Computed values

Formula	Space group	Case	Theory	Remark	Result
HfMo2N	Cmmm, #65	-	HSE03	-	density of states within about 0.2 eV of the Fermi level 0.587 states/eV per atom; mean Fermi velocity 4.214 10⁵ m/s
LaPdSi	P-6m2, #187	ε_[1-100] = -2.4%, uniaxial	AM05	-	density of states within about 0.2 eV of the Fermi level 0.755 states/eV per atom; mean Fermi velocity 3.792 10⁵ m/s; energy relative to the unstrained cell 3.166 meV/atom; uniaxial stress, positive in tension -1.908 GPa
HfRhCo4	F-43m, #216	same cell size and shape as NbRhCo4	LDA	-	density of states within about 0.2 eV of the Fermi level 1.485 states/eV per atom; spin polarisation near the Fermi level -58.19 %; largest spin moment on one atom 1.337 μB
1T-SiTe2	P-3m1	-1.2% biaxial strain in the (0001) plane	MS-PBEl	doubtful	density of states within about 0.2 eV of the Fermi level 0.412 states/eV per atom; mean Fermi velocity 5.743 10⁵ m/s
ZrHf3CN3	Amm2, #38	-	r2SCAN	-	density of states within about 0.2 eV of the Fermi level 0.254 states/eV per atom
LiTlMoF6	P312, #149	-	WC	-	density of states within about 0.2 eV of the Fermi level 0.770 states/eV per atom; spin polarisation near the Fermi level 100 %; largest spin moment on one atom 1.068 μB
GaAl3N3As	P3m1	on the lattice of GaAl3N3Sb	HSE06	-	density of states within about 0.2 eV of the Fermi level 0.088 states/eV per atom
SiGe4C	P3m1, #156	-	SCAN	-	density of states within about 0.2 eV of the Fermi level 0.074 states/eV per atom
Hf3Zn2Ga	P4/mmm, #123	-	PBEsol	-	density of states within about 0.2 eV of the Fermi level 0.690 states/eV per atom; Drude plasma energy (mean over directions) 4.173 eV; Drude plasma energy (in the basal plane) 4.590 eV; Drude plasma energy (along c) 3.178 eV; resistivity times mean free path, ρλ (mean over directions) 12.54 10⁻¹⁶ Ω m²; resistivity times mean free path, ρλ (in the basal plane) 10.09 10⁻¹⁶ Ω m²
Ca3AlN	Pm-3m	-	LDA	-	density of states within about 0.2 eV of the Fermi level 0.758 states/eV per atom; shear modulus (Hill average) 38.96 GPa; Young's modulus (Hill average) 94.73 GPa; elastic constant C11 101.9 GPa; elastic constant C12 32.39 GPa; elastic constant C44 42.04 GPa
BaNi2P2	I4/mmm, #139	at a pressure of 1.5 GPa	r2SCAN+SOC	-	density of states within about 0.2 eV of the Fermi level 0.674 states/eV per atom
Zr3S3Se2Te	P3m1, #156	-	rVV10	-	density of states within about 0.2 eV of the Fermi level 0.224 states/eV per atom; shear modulus (Hill average) 21.29 GPa; Young's modulus (Hill average) 53.19 GPa; elastic constant C11 104.2 GPa; elastic constant C12 23.56 GPa; elastic constant C13 12.62 GPa
GePb5C2	P3m1, #156	-	AM05	-	density of states within about 0.2 eV of the Fermi level 0.318 states/eV per atom
Nb3Mo	Cmcm	-	PBEsol	-	density of states within about 0.2 eV of the Fermi level 1.045 states/eV per atom; shear modulus (Hill average) 41.34 GPa; Young's modulus (Hill average) 116.2 GPa; Poisson's ratio (Hill average) 0.406; longitudinal speed of sound in a polycrystal 5.316 km/s; transverse speed of sound in a polycrystal 2.115 km/s
L12 TaRh3	-	ε_[001] = -1.2%, uniaxial	LDA	-	density of states within about 0.2 eV of the Fermi level 0.508 states/eV per atom; mean Fermi velocity 5.538 10⁵ m/s; energy relative to the unstrained cell 2.347 meV/atom; uniaxial stress, positive in tension -4.349 GPa
Zr2RuGe	P21/m, #11	same cell size and shape as Zr2CoGe	AM05	-	density of states within about 0.2 eV of the Fermi level 0.679 states/eV per atom
HfZrPb	P4/nmm	on the lattice of HfZrSn	PBEsol	-	density of states within about 0.2 eV of the Fermi level 0.668 states/eV per atom
MgRh2B2	I4/mmm, #139	same cell size and shape as MgCo2B2	HISS+SOC	-	density of states within about 0.2 eV of the Fermi level 0.128 states/eV per atom
Cr2FeAl	Pmmm, #47	(001) in-plane biaxial strain of -1.2%	optB88-vdW+SOC	doubtful: the run may have ended in a false, metastable or unconverged electronic or spin state	density of states within about 0.2 eV of the Fermi level 1.028 states/eV per atom; largest spin moment on one atom 0.527 μB; largest orbital moment on one atom, in size 0.014 μB
ZrNbW2Ge2	P4mm, #99	-	LDA (VWN)	-	density of states within about 0.2 eV of the Fermi level 0.654 states/eV per atom
Ta3Ag	Pm-3n	-	HSE12	-	density of states within about 0.2 eV of the Fermi level 1.096 states/eV per atom
tetragonal VIr	-	under +3.6% shear between [110] and [001]	PBEsol	-	density of states within about 0.2 eV of the Fermi level 1.085 states/eV per atom; mean Fermi velocity 4.453 10⁵ m/s; energy relative to the unstrained cell 9.076 meV/atom; shear stress 5.966 GPa
Cu8PdPt	P4/m	-	LDA	doubtful	density of states within about 0.2 eV of the Fermi level 0.391 states/eV per atom
BaNiSn2Ge	I4mm	on the lattice of SrNiSn2Ge	r2SCAN+rVV10	-	density of states within about 0.2 eV of the Fermi level 0.321 states/eV per atom